When Ag2NiSn in Pm (ε_biax = +1.2% in the (001) plane) is calculated with PBE, the density of states within about 0.2 eV of the Fermi level is 0.400 states/eV per atom, the energy relative to the unstrained cell is 1.617 meV/atom and the mean in-plane stress, positive in tension is 1.292 GPa.
When CoNiSi2As2 in R3m is calculated with PBE, the density of states within about 0.2 eV of the Fermi level is 0.456 states/eV per atom.
We ran PBE on NiAl2 in C2/m (ε_biax = -2.25% in the (001) plane) and found that its density of states within about 0.2 eV of the Fermi level is 0.333 states/eV per atom.
We ran PBE on MnFe4Pd2Ni3 in P4mm (+2.25% uniaxial strain along [100], other dimensions held) and found that its density of states within about 0.2 eV of the Fermi level is 0.818 states/eV per atom, its spin polarisation near the Fermi level is -58.56 %, its largest spin moment on one atom is 3.566 μB, its energy relative to the unstrained cell is 5.440 meV/atom and its uniaxial stress, positive in tension is 5.848 GPa.
In the lab, TiAl (γ, P4/mmm) shows a shear modulus of 70.1 GPa and a Young's modulus of 170 GPa (approximate value). When gamma titanium monoaluminide is calculated with PBE, the density of states within about 0.2 eV of the Fermi level is 0.918 states/eV per atom, the mean Fermi velocity is 3.637 10⁵ m/s, the shear modulus (Hill average) is 69.97 GPa, the Young's modulus (Hill average) is 174.2 GPa, the elastic constant C11 is 197.1 GPa and the elastic constant C12 is 60.32 GPa.
We ran r2SCAN on TaReSe4 in P-6m2 and found that its density of states within about 0.2 eV of the Fermi level is 0.574 states/eV per atom, its spin polarisation near the Fermi level is 20.25 % and its largest spin moment on one atom is 0.548 μB.
We ran PBE on MgPb in Pmma (+1% strain applied along the [010] axis) and found that its density of states within about 0.2 eV of the Fermi level is 0.420 states/eV per atom, its mean Fermi velocity is 11.07 10⁵ m/s and its uniaxial stress, positive in tension is 0.178 GPa.
When HfMoN2 in P-6m2 is calculated with LDA, the density of states within about 0.2 eV of the Fermi level is 0.605 states/eV per atom.
When a sheet of Re2S3Se is calculated with PW91, the density of states within about 0.2 eV of the Fermi level is 0.252 states/eV per atom.
We ran PBEsol on TaMoN2 in P3m1 (+1% strain applied along the [0001] axis) and found that its density of states within about 0.2 eV of the Fermi level is 0.319 states/eV per atom, its energy relative to the unstrained cell is 2.085 meV/atom and its uniaxial stress, positive in tension is 6.626 GPa.
When InBSF4 in F-43m is calculated with PBEsol (remark: doubtful), the density of states within about 0.2 eV of the Fermi level is 0.078 states/eV per atom.
We ran PBE on NaCl-type yttrium monoselenide and found that its density of states within about 0.2 eV of the Fermi level is 0.522 states/eV per atom and its mean Fermi velocity is 8.099 10⁵ m/s.